According to r2SCAN meta-GGA, the Ga_Sb defect in ordered LaNi2Sb0.5As1.5 (P-4m2, No. 115) (1 out of 4) has an energy of substitution of -0.4 eV.